r2SCAN predicts that Pt on Si's site next to interstitial O in diamond cubic Si [Fd-3m] (charge +1, Cs symmetry, atom: the defect's O, with 2 Si as neighbours) has a largest eigenvalue of the on-site force-constant matrix (all other atoms held fixed) of 60.2 eV/Å², a self-force constant along the middle principal axis with the rest of the lattice frozen of 1.63 eV/Å² and a self-force constant along the softest principal axis with the rest of the lattice frozen of 1.10 eV/Å².
r2SCAN gives the Cl_C-B_C associate in 4H-SiC [#186] (4H polytype, charge 0, C1 symmetry, atom: the defect's B, with 4 Si as neighbours) a largest eigenvalue of the on-site force-constant matrix (all other atoms held fixed) of 31.7 eV/Å², a self-force constant along the middle principal axis with the rest of the lattice frozen of 27.3 eV/Å² and a self-force constant along the softest principal axis with the rest of the lattice frozen of 22.7 eV/Å².
r2SCAN predicts that the Cl_S-C_S associate in molybdenite (MoS2) [#194] (2H polytype, at the measured lattice, charge -1, C3v symmetry, atom: the defect's C, with 3 Mo as neighbours) has a largest eigenvalue of the on-site force-constant matrix (all other atoms held fixed) of 17.6 eV/Å², a self-force constant along the middle principal axis with the rest of the lattice frozen of 17.1 eV/Å² and a self-force constant along the softest principal axis with the rest of the lattice frozen of 14.7 eV/Å².
r2SCAN predicts that P_O in α-quartz SiO2 (charge -1, C1 symmetry, atom: the defect's P, with 2 Si as neighbours) has a largest eigenvalue of the on-site force-constant matrix (all other atoms held fixed) of 28.4 eV/Å², a self-force constant along the middle principal axis with the rest of the lattice frozen of 18.6 eV/Å² and a self-force constant along the softest principal axis with the rest of the lattice frozen of 3.03 eV/Å².
r2SCAN predicts that Si_i in zinc-blende SiGe (an ordered alloy, charge 0, C1 symmetry, atom: the defect's Si, with 4 Si and 1 Ge as neighbours) has a largest eigenvalue of the on-site force-constant matrix (all other atoms held fixed) of 13.8 eV/Å², a self-force constant along the middle principal axis with the rest of the lattice frozen of 12.7 eV/Å² and a self-force constant along the softest principal axis with the rest of the lattice frozen of 8.35 eV/Å².
r2SCAN predicts that the H_i-V_O associate in β-Ga2O3 [#12] (charge +1, at a 3-fold site of O, Cs symmetry, atom: the defect's H, with 1 Ga as neighbours) (remark: the H fills the vacancy) has a largest eigenvalue of the on-site force-constant matrix (all other atoms held fixed) of 9.90 eV/Å², a self-force constant along the middle principal axis with the rest of the lattice frozen of 2.01 eV/Å², a self-force constant along the softest principal axis with the rest of the lattice frozen of 1.89 eV/Å² and a harmonic zero-point energy difference (H minus D) of 55 meV.
r2SCAN gives the H_i-H_i associate in wurtzite GaN (charge 0, C3v symmetry, atom: the other of the defect's two H, with 1 H as neighbours) a largest eigenvalue of the on-site force-constant matrix (all other atoms held fixed) of 38.5 eV/Å², a self-force constant along the middle principal axis with the rest of the lattice frozen of 1.89 eV/Å², a self-force constant along the softest principal axis with the rest of the lattice frozen of 1.86 eV/Å² and a harmonic zero-point energy difference (H minus D) of 71 meV.
r2SCAN gives the H_i-C_O associate in HfZrO4 [#7] (polar orthorhombic phase, Hf and Zr in alternate (001) planes, charge -1, at a 4-fold site of O, C1 symmetry, atom: the defect's C, with 1 H, 2 Hf, 2 Zr and 4 O as neighbours) a largest eigenvalue of the on-site force-constant matrix (all other atoms held fixed) of 46.1 eV/Å², a self-force constant along the middle principal axis with the rest of the lattice frozen of 21.7 eV/Å² and a self-force constant along the softest principal axis with the rest of the lattice frozen of 14.7 eV/Å².
r2SCAN predicts that the N_i-Si_Hf associate in monoclinic HfO2 [#14] (charge +1, C1 symmetry, atom: the defect's Si, with 3 O and 1 N as neighbours) has a largest eigenvalue of the on-site force-constant matrix (all other atoms held fixed) of 50.4 eV/Å², a self-force constant along the middle principal axis with the rest of the lattice frozen of 37.0 eV/Å² and a self-force constant along the softest principal axis with the rest of the lattice frozen of 33.5 eV/Å².
r2SCAN predicts that the Si_N-Al_Si associate in beta-Si3N4 (charge +2, C1 symmetry, atom: the defect's Al, with 4 N as neighbours) has a largest eigenvalue of the on-site force-constant matrix (all other atoms held fixed) of 31.9 eV/Å², a self-force constant along the middle principal axis with the rest of the lattice frozen of 23.6 eV/Å² and a self-force constant along the softest principal axis with the rest of the lattice frozen of 12.7 eV/Å².
r2SCAN gives the H_i-Zr_Al associate in alpha-Al2O3 (charge -2, C3 symmetry, atom: the defect's H, with 1 Al and 1 Zr as neighbours) a largest eigenvalue of the on-site force-constant matrix (all other atoms held fixed) of 21.4 eV/Å², a self-force constant along the middle principal axis with the rest of the lattice frozen of 4.54 eV/Å², a self-force constant along the softest principal axis with the rest of the lattice frozen of 4.53 eV/Å² and a harmonic zero-point energy difference (H minus D) of 83 meV.
r2SCAN predicts that N_O in bixbyite In2O3 (charge +2, C1 symmetry, atom: the defect's N, with 1 O and 3 In as neighbours) has a largest eigenvalue of the on-site force-constant matrix (all other atoms held fixed) of 26.6 eV/Å², a self-force constant along the middle principal axis with the rest of the lattice frozen of 8.30 eV/Å² and a self-force constant along the softest principal axis with the rest of the lattice frozen of 8.03 eV/Å².
r2SCAN predicts that the P_Si-N_O associate in hafnon (HfSiO4) (charge -2, Cs symmetry, atom: the defect's N, with 1 P, 2 Hf and 2 O as neighbours) has a largest eigenvalue of the on-site force-constant matrix (all other atoms held fixed) of 52.8 eV/Å², a self-force constant along the middle principal axis with the rest of the lattice frozen of 22.9 eV/Å² and a self-force constant along the softest principal axis with the rest of the lattice frozen of 5.65 eV/Å².
r2SCAN gives interstitial H next to interstitial H in monoclinic ZrO2 [P21/c] (charge 0, C1 symmetry, atom: one of the defect's two H, with 1 H and 1 Zr as neighbours) a largest eigenvalue of the on-site force-constant matrix (all other atoms held fixed) of 35.5 eV/Å², a self-force constant along the middle principal axis with the rest of the lattice frozen of 3.92 eV/Å², a self-force constant along the softest principal axis with the rest of the lattice frozen of 0.76 eV/Å² and a harmonic zero-point energy difference (H minus D) of 71 meV.
r2SCAN predicts that the H_i-Si_Ge associate in diamond-cubic Ge [#227] (at the measured lattice, charge +1, C3v symmetry, atom: the defect's H, with 1 Si and 1 Ge as neighbours) has a largest eigenvalue of the on-site force-constant matrix (all other atoms held fixed) of 14.1 eV/Å², a self-force constant along the middle principal axis with the rest of the lattice frozen of 0.46 eV/Å², a self-force constant along the softest principal axis with the rest of the lattice frozen of 0.46 eV/Å² and a harmonic zero-point energy difference (H minus D) of 48 meV.